First-principles data

[ωB97M-V//r2SCAN+rVV10] amorphous-phase AlOF, ligand transfer F* + SiBr4 → Br* + SiFBr3, which hands Br to a top Al atom (originally bonded to 4 F and 2 O), 1.39 nm² cell (remark: not checked against measurements; one site of one small amorphous model; the starting site has a lower form): E_ads of the reactant prior to reaction (more negative = stronger binding) = -0.68 eV, E_rxn, isolated reactants to isolated products = -0.24 eV, reaction energy from the separated reactants to the adsorbed products, before desorption = -0.13 eV
[binary-encounter-Bethe (BEB) theory on G0W0 levels//ωB97X-D3(BJ)] gaseous SnCl3(OEt), name: trichloro(ethoxo)tin (remark: this method missed its lab check): peak value of the total electron ionisation cross-section Q_ion = 20.5 Å²
[DFT-LDA] CuBiP2S6 monolayer with the CuInP2S6 prototype structure, uniform polarization reversal at fixed lattice (remark: not checked against measurements): energy barrier for polarization switching = 162.97 meV per 10-atom cell
[GGA-PBEsol] perovskite BaTiO3 with 1 Ba replaced by La and 1 Ti by Sc in a supercell of 8 formula units, one quasi-random cell, stress-free, space group R3m, pseudocubic axes a ≤ b ≤ c (remark: not checked against measurements): cell parameter a = 3.994 angstrom, unit-cell dimension b = 3.994 angstrom, cell parameter along the c axis = 3.994 angstrom, V/Z = 63.71 Å³, mean angle subtended at a shared anion by adjacent octahedral cations = 172.3 deg, largest deviation of α, β or γ from 90° = 0.2 deg